rhombohedral Co1 Ge1 Ni1 Si3 (R3m, rhombohedral) (uniaxial strain ε = +1.6% along [0001]) was studied in r²SCAN, where its mean transverse normal strain equals -0.352 %.
tetragonal Ba3 In2 O6 (I4/mmm, tetragonal) (uniaxial strain ε = -1% along [110]) was studied in r²SCAN, where its mean transverse normal strain equals 0.259 %.
Within GGA-PBEsol, VFeSb (P63/mmc) (-3% uniaxial strain along [1-100]) is found to have a mean transverse normal strain of 1.166 %.
rhombohedral Al3 Rh1 S6 (R-3, rhombohedral) (uniaxial strain ε = +1.6% along [0001]) was studied in r²SCAN, where its mean transverse normal strain equals -0.337 %.